Computed values

crystal  space group  theory  result
Ti3Ni20P6  R3m  r2SCAN  spin polarisation of the current, negative for the minority spin 0.00 %; lowest plasma frequency of any direction 1.33 eV; highest plasma frequency of any direction 1.38 eV; resistivity times mean free path 32.4 10⁻¹⁶ Ω m²; resistivity times mean free path, along the best axis 32.3 10⁻¹⁶ Ω m²; resistivity times mean free path, along the worst axis 32.6 10⁻¹⁶ Ω m²
cubic CHf4N3  Pm-3m  r2SCAN  spin polarisation of the current, negative for the minority spin 0.00 %; lowest plasma frequency of any direction 7.53 eV; highest plasma frequency of any direction 7.53 eV; resistivity times mean free path 8.8 10⁻¹⁶ Ω m²; resistivity times mean free path, along the best axis 8.8 10⁻¹⁶ Ω m²; resistivity times mean free path, along the worst axis 8.8 10⁻¹⁶ Ω m²
tetragonal B2MnTc  I41md  r2SCAN  spin polarisation of the current, negative for the minority spin 0.00 %; lowest plasma frequency of any direction 2.32 eV; highest plasma frequency of any direction 3.96 eV; resistivity times mean free path 15.3 10⁻¹⁶ Ω m²; resistivity times mean free path, along the best axis 12.0 10⁻¹⁶ Ω m²; resistivity times mean free path, along the worst axis 34.3 10⁻¹⁶ Ω m²
hexagonal C2GeV3  P63/mmc  r2SCAN  spin polarisation of the current, negative for the minority spin 0.00 %; lowest plasma frequency of any direction 2.83 eV; highest plasma frequency of any direction 3.97 eV; resistivity times mean free path 11.5 10⁻¹⁶ Ω m²; resistivity times mean free path, along the best axis 10.1 10⁻¹⁶ Ω m²; resistivity times mean free path, along the worst axis 15.8 10⁻¹⁶ Ω m²
rhombohedral Ge2Sb2Te3  R-3m  r2SCAN  spin polarisation of the current, negative for the minority spin 0.00 %; lowest plasma frequency of any direction 5.50 eV; highest plasma frequency of any direction 5.58 eV; resistivity times mean free path 12.5 10⁻¹⁶ Ω m²; resistivity times mean free path, along the best axis 11.7 10⁻¹⁶ Ω m²; resistivity times mean free path, along the worst axis 12.9 10⁻¹⁶ Ω m²
Cu3Se4  P-3m1  r2SCAN+rVV10  spin polarisation of the current, negative for the minority spin 0.00 %; root-mean-square Fermi velocity 4.64 10⁵ m/s; lowest plasma frequency of any direction 3.44 eV; resistivity times mean free path 19.1 10⁻¹⁶ Ω m²; resistivity times mean free path, along the best axis 18.2 10⁻¹⁶ Ω m²; resistivity times mean free path, along the worst axis 19.6 10⁻¹⁶ Ω m²
monoclinic SbSn4  C2/m  r2SCAN  spin polarisation of the current, negative for the minority spin 0.00 %; lowest plasma frequency of any direction 7.90 eV; highest plasma frequency of any direction 8.44 eV; resistivity times mean free path 9.3 10⁻¹⁶ Ω m²; resistivity times mean free path, along the best axis 8.7 10⁻¹⁶ Ω m²; resistivity times mean free path, along the worst axis 9.9 10⁻¹⁶ Ω m²
V3GaC2  P63/mmc  r2SCAN  spin polarisation of the current, negative for the minority spin 0.00 %; lowest plasma frequency of any direction 1.97 eV; highest plasma frequency of any direction 4.13 eV; resistivity times mean free path 13.5 10⁻¹⁶ Ω m²; resistivity times mean free path, along the best axis 10.4 10⁻¹⁶ Ω m²; resistivity times mean free path, along the worst axis 33.5 10⁻¹⁶ Ω m²
orthorhombic Pd5Si3  Pbam  r2SCAN  spin polarisation of the current, negative for the minority spin 0.00 %; lowest plasma frequency of any direction 4.20 eV; highest plasma frequency of any direction 4.37 eV; resistivity times mean free path 15.1 10⁻¹⁶ Ω m²; resistivity times mean free path, along the best axis 14.4 10⁻¹⁶ Ω m²; resistivity times mean free path, along the worst axis 15.8 10⁻¹⁶ Ω m²
tetragonal GePaTc  P4/nmm  r2SCAN  spin polarisation of the current, negative for the minority spin 0.00 %; lowest plasma frequency of any direction 2.80 eV; highest plasma frequency of any direction 2.88 eV; resistivity times mean free path 17.5 10⁻¹⁶ Ω m²; resistivity times mean free path, along the best axis 17.1 10⁻¹⁶ Ω m²; resistivity times mean free path, along the worst axis 18.3 10⁻¹⁶ Ω m²
cubic Rh2Si  Fm-3m  r2SCAN  spin polarisation of the current, negative for the minority spin 0.00 %; lowest plasma frequency of any direction 7.90 eV; highest plasma frequency of any direction 7.90 eV; resistivity times mean free path 6.4 10⁻¹⁶ Ω m²; resistivity times mean free path, along the best axis 6.4 10⁻¹⁶ Ω m²; resistivity times mean free path, along the worst axis 6.4 10⁻¹⁶ Ω m²
tetragonal HfSiTe  P4/nmm  r2SCAN+rVV10  spin polarisation of the current, negative for the minority spin 0.00 %; root-mean-square Fermi velocity 7.64 10⁵ m/s; lowest plasma frequency of any direction 1.25 eV; resistivity times mean free path 29.4 10⁻¹⁶ Ω m²; resistivity times mean free path, along the best axis 20.9 10⁻¹⁶ Ω m²; resistivity times mean free path, along the worst axis 159.2 10⁻¹⁶ Ω m²
MgCu3H  Pm-3m  r2SCAN  spin polarisation of the current, negative for the minority spin 0.00 %; lowest plasma frequency of any direction 7.88 eV; highest plasma frequency of any direction 7.88 eV; resistivity times mean free path 8.8 10⁻¹⁶ Ω m²; resistivity times mean free path, along the best axis 8.8 10⁻¹⁶ Ω m²; resistivity times mean free path, along the worst axis 8.8 10⁻¹⁶ Ω m²
cubic N4TaTi3  Pm-3m  r2SCAN  spin polarisation of the current, negative for the minority spin 0.00 %; lowest plasma frequency of any direction 8.55 eV; highest plasma frequency of any direction 8.55 eV; resistivity times mean free path 5.5 10⁻¹⁶ Ω m²; resistivity times mean free path, along the best axis 5.5 10⁻¹⁶ Ω m²; resistivity times mean free path, along the worst axis 5.5 10⁻¹⁶ Ω m²
cubic HfLu3N4  Pm-3m  r2SCAN  spin polarisation of the current, negative for the minority spin 0.00 %; lowest plasma frequency of any direction 4.99 eV; highest plasma frequency of any direction 4.99 eV; resistivity times mean free path 19.5 10⁻¹⁶ Ω m²; resistivity times mean free path, along the best axis 19.5 10⁻¹⁶ Ω m²; resistivity times mean free path, along the worst axis 19.5 10⁻¹⁶ Ω m²
cubic Ge13Os4Pr3  Pm-3n  r2SCAN  spin polarisation of the current, negative for the minority spin 0.00 %; lowest plasma frequency of any direction 1.87 eV; highest plasma frequency of any direction 1.87 eV; resistivity times mean free path 36.3 10⁻¹⁶ Ω m²; resistivity times mean free path, along the best axis 36.3 10⁻¹⁶ Ω m²; resistivity times mean free path, along the worst axis 36.3 10⁻¹⁶ Ω m²